At the B2GP-PLYP-D3(BJ)//ωB97X-D3(BJ) level, electron-impact ion-pair formation from gas-phase AlF3(CO) producing AlF3⁻ and CO⁺ (remark: not checked against measurements) shows a thermochemical threshold energy at 0 K of 13.72 eV.
According to B2GP-PLYP-D3(BJ)//ωB97X-D3(BJ), electron ionization of gaseous OsCl with loss of a neutral chlorine atom to leave Os⁺ + 2e⁻ (remark: not checked against measurements; includes a large, rough spin-orbit shift) has a thermochemical threshold energy at 0 K of 11.93 eV.
At the CCSD(T)//ωB97X-D3(BJ) level, dissociative electron attachment to gas-phase RhF producing Rh⁻ and F (remark: not checked against measurements; an atom's spin-orbit lowering may be too small) shows a thermochemical threshold energy at 0 K of 2.82 eV.
According to PBE0-D3(BJ)//ωB97X-D3(BJ), the gas-phase ion-pair formation e⁻ + Al(GeH3)Cl2 → Al(GeH3)Cl⁺ + Cl⁻ + e⁻ (remark: not checked against measurements) has a thermochemical threshold energy at 0 K of 8.21 eV.
According to ωB97M-V//ωB97X-D3(BJ), gas-phase negative ion formation via e⁻ + HfCl3Br → HfCl2Br + Cl⁻ (remark: not checked against measurements) has a thermochemical threshold energy at 0 K of 1.63 eV.
At the r²SCAN-D4//ωB97X-D3(BJ) level, the gas-phase dissociative ionization e⁻ + ZnCl(OtBu) → ZnCl⁺ + OtBu + 2 e⁻ (remark: not checked against measurements) shows a thermochemical threshold energy at 0 K of 12.61 eV.
At the B2GP-PLYP-D3(BJ)//ωB97X-D3(BJ) level, the gas-phase dissociative ionization e⁻ + ZrCl3(OPh) → ZrCl3 + OPh⁺ + 2 e⁻ (remark: not checked against measurements) shows a thermochemical threshold energy at 0 K of 12.92 eV.
At the r²SCAN-D4//ωB97X-D3(BJ) level, the gas-phase dissociative electron attachment e⁻ + SiCpF → SiF⁻ + Cp (remark: not checked against measurements) shows a thermochemical threshold energy at 0 K of 2.17 eV.
According to ωB97M-V//ωB97X-D3(BJ), the H⁻ + SbH(NH2)⁺ ion-pair channel of gas-phase SbH2(NH2) under electron impact (remark: not checked against measurements) has a thermochemical threshold energy at 0 K of 9.16 eV.
According to B2GP-PLYP-D3(BJ)//ωB97X-D3(BJ), the gas-phase ion-pair formation e⁻ + CrOBr2 → CrOBr⁺ + Br⁻ + e⁻ (remark: not checked against measurements; spin-contaminated; a ground state's spin is unsure) has a thermochemical threshold energy at 0 K of 9.21 eV.
At the ωB97M-V//ωB97X-D3(BJ) level, gas-phase negative ion formation via e⁻ + RuF(CO)3 → Ru(CO)3 + F⁻ (remark: not checked against measurements) shows a thermochemical threshold energy at 0 K of 1.04 eV.
At the r²SCAN-D4//ωB97X-D3(BJ) level, the gas-phase dissociative ionization e⁻ + FeCp(NH2) → FeCp⁺ + NH2 + 2 e⁻ (remark: not checked against measurements) shows a thermochemical threshold energy at 0 K of 10.20 eV.